crystal, space group, system, method, volume per atom [Å³ per atom]
ordered Sn0.25Ge1.75C, P3m1, uniaxial strain ε = -0.5% along [11-20], HSE06 hybrid DFT, 16
Sc3GaO, Pm-3m, -, DFT-LDA, 15